Calculated properties

r2SCAN gives Sn-119 Mossbauer data on ScIrPtSn (F-43m) a tin isomer shift referenced to SnO2 or CaSnO3 of 1.23 mm/s and a tin quadrupole splitting Δ of 0.00 mm/s.